With DFT-r2SCAN, we obtain for ordered Mg$_{0.4}$Cd$_{0.4}$Hg$_{0.2}$Te [R3m, rhombohedral] (remark: without LO-TO splitting) a highest phonon wavenumber at q = 0 (without LO–TO splitting) of 272 cm⁻¹.
With PET-MAD-S 1.6 (machine-learned potential), we obtain for IrNb$_{2}$Ta [P4$_{2}$/mmc, tetragonal] an elastic constant C$_{44}$ of 63.04 GPa, an isotropic Poisson ratio (VRH) of 0.312, a longitudinal sound velocity v$_{l}$ (polycrystalline) of 4.545 km/s, a transverse wave speed c$_{T}$ in a polycrystalline solid of 2.374 km/s and a Debye temperature Θ$_{D}$ from the average sound velocity of 307.6 K.
Calculations on ordered In$_{0.5}$Ga$_{2.5}$BSb$_{4}$ [R3m, rhombohedral] (-1% uniaxial strain parallel to [11$\bar{2}$0]) with MACE-MPA-0+D3(BJ) (machine-learned potential) yield an elastic strain energy of 0.505 meV per atom and a σ (uniaxial, tension positive) of -0.601 GPa.
With optB86b-vdW, we obtain for Hf$_{4}$RhZn [P4/mmm, tetragonal] a formation energy from the elements of -0.42 eV/atom.
With DFT-r2SCAN, we obtain for Mo$_{5}$V$_{3}$ [P4/mmm, tetragonal] (under biaxial strain of -1% in the (001) plane) (remark: without LO-TO splitting) a highest phonon wavenumber at q = 0 (without LO–TO splitting) of 309 cm⁻¹.
With DFT-PBEsol, we obtain for AlCsTe$_{2}$ [C2/c, monoclinic] a Debye temperature Θ$_{D}$ from the average sound velocity of 113.5 K.
Calculations on ordered AlAs$_{0.6}$Sb$_{0.4}$ [Imm2, orthorhombic] (under biaxial strain of +3% in the (001) plane) with DFT-r2SCAN yield an elastic strain energy of 14.06 meV per atom and a mean biaxial stress (tension positive) of 2.866 GPa.
With DFT-r2SCAN, we obtain for ScHOSe [P21/m] a low-frequency dielectric constant of 16.3.
With PET-OMat-S (machine-learned potential), we obtain for RhTa$_{5}$ [C2/m, monoclinic] a min. optical phonon freq. at Γ (imag. as negative) of 107.0 cm⁻¹.
Calculations on CdSb$_{2}$Sr$_{2}$ [Cmc2$_{1}$, orthorhombic] (+0.5% uniaxial strain parallel to [001]) with DFT-PBEsol yield an elastic strain energy of 0.057 meV per atom and a σ (uniaxial, tension positive) of 0.113 GPa.
With rVV10, we obtain for Br$_{3}$Te [Cm, monoclinic] a calculated band gap E$_{g}$ of 1.81 eV.
Calculations on CaScCuTe3 [Cmcm] with DFT-PBEsol yield a Voigt–Reuss–Hill shear modulus of 15.39 GPa, a VRH-averaged elastic modulus E of 41.71 GPa, an isotropic Poisson ratio (VRH) of 0.355, a longitudinal sound velocity v$_{l}$ (polycrystalline) of 3.442 km/s, a transverse wave speed c$_{T}$ in a polycrystalline solid of 1.632 km/s and a Debye temperature Θ$_{D}$ from the average sound velocity of 185.9 K.